Calculations on the gas-phase dissociative ionization e⁻ + ReO2(NH2) → ReO2 + NH2⁺ + 2 e⁻ with ωB97M-V//ωB97X-D3(BJ) (remark: not checked against measurements) yield a thermochemical threshold energy at 0 K of 15.83 eV.